molybdenum tungsten sulfide MoW$_{3}$S$_{8}$ in Imm2, No. 44, (001)-plane biaxial strain: +1.6%, cell clamped out of plane by PBE+D3(BJ) -> mean nearest-neighbor separation 2.405 Å, distance from molybdenum to the closest atom in its first coordination shell 2.407 Å, maximum distance from Mo to its first-shell neighbors 2.412 Å
ScNbH2 in Pmmm, +2.4% biaxial strain in the (100) plane by GGA-PBE -> lattice parameter along the a axis 3.031 Å, cell parameter along the b axis 3.163 Å, length of lattice vector c 5.034 Å, mass per unit volume 4.812 g/cm^3, mean nearest-neighbor separation 1.970 Å, distance from scandium to the closest atom in its first coordination shell 2.047 Å
In2TeS in Fmmm, -0.8% uniaxial strain along [001] by PET-MAD-S 1.6 (machine-learned potential) -> volume per atom 29.8 Å³/atom
AlB$_{3}$As$_{4}$ in P$\bar{4}$3m, No. 215, -3% (001) biaxial strain by HSE (remark: doubtful: it includes the strain energy of another functional's geometry) -> strain energy 29.89 meV atom⁻¹
Tl2Y2S3O in Pm, -2% biaxial strain in the (001) plane by GGA-PBEsol -> lattice parameter along the a axis 6.497 Å, cell parameter along the b axis 3.728 Å, length of lattice vector c 7.926 Å, mass per unit volume 6.296 g/cm^3, mean nearest-neighbor separation 2.577 Å, distance from yttrium to the closest atom in its first coordination shell 2.163 Å
tungsten trisulfide in P6/mmm, No. 191, external pressure of 4 GPa by r²SCAN -> DOS near E$_{F}$ (about ±0.4 eV) 0.470 states/eV per atom
ZrTiN$_{2}$I$_{2}$ in Pmm2, No. 25 by r2SCAN+rVV10 -> electron effective mass m* 0.43 m0
TiSn$_{3}$S$_{4}$Se$_{4}$ in C2/m, No. 12, ε_[001] = +2.4%, uniaxial by r²SCAN -> theoretical smallest direct gap 0.516 eV